Simulation summary

Task: estimate the r2SCAN result for Al on Ga's site in zinc-blende GaAs [F-43m] (neutral).
Answer: onsite force constant Φii of the aluminum atom along any direction 10.3 eV/Å²

Q: What does r2SCAN give for Al on Si's site in beta-Si3N4 [P63/m] (charge -1)?
A: The Al self-force constant along the softest principal axis is 24.1 eV/Å², the on-site force constant of Al along the intermediate principal axis is 26.6 eV/Å² and the largest eigenvalue of the on-site force-constant matrix of Al is 29.4 eV/Å².

Task: estimate the r2SCAN result for substitutional aluminum on the gallium site (Al(Ga)) in zinc blende GaP [F-43m] (charge-neutral).
Answer: onsite force constant Φii of the aluminum atom along any direction 11.7 eV/Å²

Q: What does r2SCAN give for the aluminum interstitial (Al(i)) in zinc blende GeSi (modeled as ordered, charge state q = +1)?
A: The onsite force constant Φii of the aluminum atom along any direction is 7.4 eV/Å².

Task: estimate the HSE06 result for interstitial Al in BN [F-43m] (charge +3).
Answer: Al self-force constant along the softest principal axis 36.7 eV/Å², on-site force constant of Al along the intermediate principal axis 36.7 eV/Å² and largest eigenvalue of the on-site force-constant matrix of Al 43.3 eV/Å²

Task: estimate the r2SCAN result for substitutional aluminum on the indium site (Al(In)) in bixbyite In2O3 (In(S6) site, q = +2).
Answer: Al self-force constant along the softest principal axis 8.3 eV/Å², on-site force constant of Al along the intermediate principal axis 19.1 eV/Å² and largest eigenvalue of the on-site force-constant matrix of Al 24.6 eV/Å²

Q: What does HSE06 give for substitutional aluminum on the silicon site (Al(Si)) in 4H-SiC (polytype 4H, h site of the Si sublattice, defect charge -1)?
A: The Al self-force constant along the softest principal axis is 20.1 eV/Å², the on-site force constant of Al along the intermediate principal axis is 20.7 eV/Å² and the largest eigenvalue of the on-site force-constant matrix of Al is 20.7 eV/Å².